GW (G0W0 from r2SCAN) gives KH (space group Fm-3m) a calculated band gap of 6.30 eV.

r²SCAN predicts that Fe₅Zn₂Ga (space group I4/mmm, no. 139) has an absorption of a small sphere in water (400 to 700 nm) of 18 μm²/μm³ and an absorption of a small sphere in water (700 to 1350 nm) of 4.5 μm²/μm³.

r²SCAN predicts that BaEuCu2P2 (space group P-3m1) has a nearest neighbours (Cu–P) of 2.37 Å, a nearest neighbours (Eu–P) of 3.10 Å and a nearest neighbours (Ba–Cu) of 3.35 Å.

r2SCAN+U predicts that Ca₂Fe(BO₃)₂ (space group C2/m, no. 12) has a hole mass (at 3° from a) of 13 m_e and a hole mass (along b) of 31 m_e.

r²SCAN gives Ti₆WGa₅ (space group C2/m, no. 12) an absorption of a small sphere in water (400 to 700 nm) of 13 μm²/μm³ and an absorption of a small sphere in water (700 to 1350 nm) of 4.5 μm²/μm³.

r²SCAN predicts that BaPd6Ge4 (space group P-6m2) has a bulk modulus of 128 GPa.

r²SCAN predicts that Ba₅Ga₅Si (space group P-6m2, no. 187) has an energy of formation of -0.50 eV per atom.

r2SCAN+rVV10 gives C5H11CuN3O3 (space group P-1) a mean Bader basin volume (Cu) of 11.2 Å³, a mean Bader basin volume (C) of 6.7 Å³, a mean Bader basin volume (O) of 13.3 Å³, a mean Bader basin volume (N) of 14.3 Å³ and a mean Bader basin volume (H) of 5.7 Å³.